{"compound": "Rh3CuAl4", "space_group": "Pmmm", "method": "r²SCAN", "enthalpy of formation [eV per atom]": -0.9}
{"compound": "Hg2SnGeP4", "space_group": "I-4", "method": "GGA-PBEsol", "remark": "without LO-TO splitting", "top zone-centre optical mode [cm⁻¹]": 357}
{"compound": "Fe2CoMn3", "space_group": "P2/m", "system": "at 4 GPa", "method": "PBEsol+DMFT", "largest paramagnetic-state d-shell local moment at long times [μB]": 0.804, "largest instantaneous d-shell magnetic moment [μB]": 2.176, "effective mass enhancement": 1.800}
{"compound": "La2PdCuSi4", "space_group": "Amm2", "method": "PBEsol+SOC", "D(E) averaged from about 0.2 eV below to about 0.2 eV above E_F [states/eV per atom]": 0.312}
{"compound": "HfO2", "space_group": "P42/nmc", "method": "r²SCAN", "remark": "doubtful: the result may have an error that comes from the set-up or the analysis", "average electron effective mass [m0]": 0.86}
{"compound": "RbPdF6", "space_group": "R-3m", "method": "optPBE-vdW", "D(E) averaged from about 0.2 eV below to about 0.2 eV above E_F [states/eV per atom]": 1.340}
{"compound": "Sr2Cu2SnSe5", "space_group": "C2/m", "method": "r²SCAN", "D(E) averaged from about 0.2 eV below to about 0.2 eV above E_F [states/eV per atom]": 0.226}
{"compound": "IrRhZnAl", "space_group": "P4222", "method": "GGA-PBEsol", "V/N [Å3/atom]": 13}
{"compound": "NaCaLaBr6", "space_group": "P3", "method": "AM05", "V/N [Å3/atom]": 28}
{"compound": "Ba2AuCuAs2", "space_group": "P-6m2", "system": "at 6 GPa", "method": "r²SCAN", "V/N [Å3/atom]": 24}
{"compound": "MgCd2Zn2O5", "space_group": "I-4m2", "system": "-1.6% biaxial strain in the (001) plane", "method": "MACE-MPA-0 (machine-learned potential)", "V/N [Å3/atom]": 14}
{"compound": "Li8Ge", "space_group": "I4/mmm", "method": "PET-OMat-S (machine-learned potential)", "enthalpy of formation [eV per atom]": -0.1}